DFT results

1. (010)-oriented RuRh2Co2Al5 surface [Cm], d_slab = 4.1 Å: r2SCAN+rVV10 calculated bandgap 0.00 eV